CdZnSc4O8 in F-43m was studied in MACE-MPA-0 (machine-learned potential) (remark: without LO-TO splitting), where its highest Γ-point phonon frequency equals 622 cm^-1.
In3Al3AsSb5 in P3m1 was studied in PET-MAD-S 1.6 (machine-learned potential) (remark: without LO-TO splitting), where its highest Γ-point phonon frequency equals 326 cm^-1.